a collision-limit estimate on ωB97M-V//PBE0-D3(BJ) gives the gas-phase reaction GeMe3I → GeMe2I + Me (remark: not checked against measurements) an upper-bound log10 k(p→∞) at 200 °C, with k in s⁻¹ of -17.1, an upper-bound log10 k(p→∞) at 300 °C, with k in s⁻¹ of -10.9 and an upper-bound log10 k(p→∞) at 400 °C, with k in s⁻¹ of -6.5.
B2GP-PLYP-D3(BJ)//ωB97X-D3(BJ) predicts that the gas-phase monomerization of [CuCl]2 (remark: not checked against measurements) has a bond dissociation energy at 0 K of 2.24 eV.